{"formula": "aqueous cleavage of the Zr-O bond of Zr(OSiH3)2(OH)-OSiH3 (a cluster model of a silicate of Zr) by water", "case": "3 extra explicit H2O, pure water, hydrolysis reaction", "xc": "ωB97M-V/C-PCM//B3LYP-D4", "remark": "this method missed its lab check; the change with temperature is unreliable; the metal has fewer neighbors than in many solids, so may react far more easily than its film; the metal may hold too few waters; ωB97M-V's barriers on metals are below measured ones; forms with a further bridge, which can be much lower, were left out", "lg(k/s⁻¹) per bond from Eyring theory in pure H2O at 80 °C": 2.9, "lg(k/s⁻¹) per bond from Eyring theory in pure H2O at 160 °C": 4.6}
{"formula": "the aqueous oxidation of the Si-Si bond of SiH(SiH3)2-SiH3 (a cluster model of silicon) by HO2⁻", "case": "no further explicit waters, etchant at 1 mol/L, multistep oxidation", "xc": "ωB97M-V/C-PCM//B3LYP-D4", "remark": "this method missed its lab check; the change with temperature is unreliable; with so few waters the barrier may be far off", "log10 of the per-bond transition state theory rate in s⁻¹ at 80 °C in 1 M etchant": 7.7}
{"formula": "wet chemical oxidation of the Si-Si bond in silicon (cluster model Si(SiH3)F2-SiH3) by aqueous HO2⁻", "case": "etchant 1 mol dm⁻³, 1 additional explicit solvent water, stepwise oxidation", "xc": "PBE0-D3(BJ)/SMD//B3LYP-D4", "remark": "this method missed its lab check; the change with temperature is unreliable; with so few waters the barrier may be far off", "log10 of the per-bond transition state theory rate in s⁻¹ at 80 °C in 1 M etchant": 7.7}
{"formula": "wet-chemical oxidation of the Ge-Ge bond in the SiGe model cluster GeH(GeH3)(SiH3)-GeH3 by aqueous peracetic acid", "case": "etchant conc. 1 M, single-step oxidation, 3 added explicit H₂O", "xc": "r2SCAN-D4/SMD//B3LYP-D4", "remark": "this method missed its lab check; the change with temperature is unreliable; B3LYP-D4 and ωB97M-V disagree, so the saddle may be misplaced; ωB97M-V's barriers for Ge and SiGe are far above those from measured etch rates", "log10 of the per-bond transition state theory rate in s⁻¹ at 80 °C in 1 M etchant": -2.0}
{"formula": "aqueous Si(OSiH3)(OH)2-OSiH3 + H3PO4 reaction (Si–O cleavage, SiO2 cluster model)", "case": "no explicit water beyond the model, etchant concentration 1 mol·L⁻¹, associative mechanism", "xc": "r2SCAN-D4/SMD//B3LYP-D4", "remark": "this method missed its lab check; the change with temperature is unreliable", "log10 of the per-bond transition state theory rate in s⁻¹ at 80 °C in 1 M etchant": 0.4, "log10 of the per-bond transition state theory rate in s⁻¹ at 160 °C in 1 M etchant": 0.8}
{"formula": "the aqueous cleavage of the Si-Si bond of Si(OH)3-SiH2BH3⁻ (a cluster model of boron-doped silicon) by HF2⁻", "case": "3 further explicit waters, etchant at 1 mol/L, associative path", "xc": "r2SCAN-D4/SMD//B3LYP-D4", "remark": "this method missed its lab check; the change with temperature is unreliable; continuum solvation is poor at so high a charge", "log10 of the per-bond transition state theory rate in s⁻¹ at 80 °C in 1 M etchant": -5.8}
{"formula": "ring-opening reaction between aqueous H2PO4⁻ and the strained-SiO2 model compound Si(OH)2O(SiH2O) via Si–O scission at Si(OH)2-O", "case": "3 additional explicit water molecules, 1 M etchant, associative mechanism", "xc": "r2SCAN-D4/SMD//B3LYP-D4", "remark": "this method missed its lab check; the change with temperature is unreliable", "log10 of the per-bond transition state theory rate in s⁻¹ at 80 °C in 1 M etchant": 11.4, "log10 of the per-bond transition state theory rate in s⁻¹ at 160 °C in 1 M etchant": 9.9}
{"formula": "H3PO4-assisted hydrolysis of the Si-O bond of Si(CH2NH2)(OH)2-OSiH3 in water (cluster model of a low-k film or silane monolayer)", "case": "3 additional explicit water molecules, 1 M etchant, associative mechanism", "xc": "ωB97M-V/C-PCM//B3LYP-D4", "remark": "this method missed its lab check; the change with temperature is unreliable", "log10 of the per-bond transition state theory rate in s⁻¹ at 160 °C in 1 M etchant": 5.6}
{"formula": "Si–P bond cleavage of the SiH2(OH)–PH2 cluster (P-doped Si model) by NH2O⁻ in water", "case": "3 additional explicit water molecules, 1 M etchant, associative mechanism", "xc": "DLPNO-CCSD(T)/CBS//B3LYP-D4 plus ωB97M-V/SMD solvation", "remark": "this method missed its lab check; the change with temperature is unreliable", "log10 of the per-bond transition state theory rate in s⁻¹ at 80 °C in 1 M etchant": 7.1}
{"formula": "the aqueous cleavage of the Si-N bond of SiF3-NHSiH3 (a cluster model of silicon nitride) by acid hydrolysis with H3O⁺", "case": "2 further explicit waters, etchant at 1 mol/L, associative path", "xc": "DLPNO-CCSD(T)/CBS//B3LYP-D4 plus ωB97M-V/SMD solvation", "remark": "this method missed its lab check; the change with temperature is unreliable; ωB97M-V's Si-N barriers are far below those from measured etch rates", "log10 of the per-bond transition state theory rate in s⁻¹ at 80 °C in 1 M etchant": 3.1, "log10 of the per-bond transition state theory rate in s⁻¹ at 160 °C in 1 M etchant": 3.1}
{"formula": "aqueous Y(OH)F(H2O)-OY(OH)2(H2O) + HF reaction (Y–O cleavage, Y2O3 cluster model)", "case": "plus 3 explicit H2O, etchant conc. 1 M, route beginning with attachment of the incoming group to the metal", "xc": "LC-ωPBE-D3(BJ)/SMD//B3LYP-D4", "remark": "this method missed its lab check; the change with temperature is unreliable; the metal has fewer neighbors than in many solids, so may react far more easily than its film; the metal may hold too few waters; ωB97M-V's barriers on metals are below measured ones; forms with a further bridge, which can be much lower, were left out", "log10 of the per-bond transition state theory rate in s⁻¹ at 80 °C in 1 M etchant": 8.4}
{"formula": "reaction of the silicon oxynitride model cluster Si(NH2)3-OSiH3 with aqueous H2F3⁻ to break the Si–O bond", "case": "3 additional explicit water molecules, 1 M etchant, associative mechanism", "xc": "ωB97M-V/C-PCM//B3LYP-D4", "remark": "this method missed its lab check; the change with temperature is unreliable; probably overstates the barrier, as another protonated group would leave first", "log10 of the per-bond transition state theory rate in s⁻¹ at 80 °C in 1 M etchant": 1.4}
{"formula": "the aqueous cleavage of the Ge-O bond of Ge(OH)3-OSiH3 (a cluster model of SiGe's oxide) by H3PO4", "case": "6 further explicit waters, etchant at 1 mol/L, associative path", "xc": "LC-ωPBE-D3(BJ)/SMD//B3LYP-D4", "remark": "this method missed its lab check; the change with temperature is unreliable", "log10 of the per-bond transition state theory rate in s⁻¹ at 80 °C in 1 M etchant": 3.1, "log10 of the per-bond transition state theory rate in s⁻¹ at 160 °C in 1 M etchant": 2.7}
{"formula": "cleavage of the Si–N bond of the silicon nitride cluster model SiF3-NHSi(OH)3 by H3PO4 in aqueous solution", "case": "3 additional explicit water molecules, 1 M etchant, associative mechanism", "xc": "r2SCAN-D4/SMD//B3LYP-D4", "remark": "this method missed its lab check; the change with temperature is unreliable; another path, with a much lower barrier, may be taken instead; ωB97M-V's Si-N barriers are far below those from measured etch rates", "log10 of the per-bond transition state theory rate in s⁻¹ at 80 °C in 1 M etchant": 8.0, "log10 of the per-bond transition state theory rate in s⁻¹ at 160 °C in 1 M etchant": 6.7}
{"formula": "B–O bond breaking by OH⁻(aq) in the B(OH)2-OSi(OH)3 cluster model of borosilicate glass", "case": "associative path, 1 extra explicit water, 1 M etchant", "xc": "LC-ωPBE-D3(BJ)/SMD//B3LYP-D4", "remark": "this method missed its lab check; the change with temperature is unreliable; with so few waters the barrier may be far off", "log10 of the per-bond transition state theory rate in s⁻¹ at 80 °C in 1 M etchant": 4.9}
{"formula": "wet-etch step in which aqueous F⁻ breaks the Si-H bond on silicon (modeled as the cluster Si(SiH3)3-H)", "case": "associative path, 1 extra explicit water, 1 M etchant", "xc": "r2SCAN-D4/SMD//B3LYP-D4", "remark": "this method missed its lab check; the change with temperature is unreliable; with so few waters the barrier may be far off", "log10 of the per-bond transition state theory rate in s⁻¹ at 80 °C in 1 M etchant": 2.0}